Formula & Symmetry & Case & Theory & Remark & Result \\
\hline
a shorted capacitor of polar (Pca21) Hf0.5Zr0.5O2 (111) between Ru(0001) electrodes & - & 6 cation planes thick, ordered alloy, hcp Ru strained to fit the film, abrupt single-domain model, polarization counted from cubic fluorite, polarized from bottom to top, with one added O atom just under cation plane 2 from the bottom (by its place in the cubic fluorite), one per 45 Å², neutral cell & PBEsol on r²SCAN+rVV10 geometries & not checked against measurements; the defect is spread over several sites & formation energy of the added O (relative to O2 at 0 K, uncorrected) -1.81 eV \\
bixbyite indium(III) oxide & Ia$\bar{3}$ & C–H defect pair (C$_{\mathrm{O}}$–H$_{\mathrm{i}}$), charge +1, C1 symmetry, local vibrational mode: the 3rd highest of 6, a bend or wag of H across its bond to C & r²SCAN & - & share of the mode's kinetic energy (on the defect's H) 0.93; share of the mode's kinetic energy (on the defect's C) 0.03; share of the mode's kinetic energy (on an O 1.49 Å from the defect's C) 0.02; angle of the motion from a ⟨100⟩ direction (for the defect's H) 10 degrees \\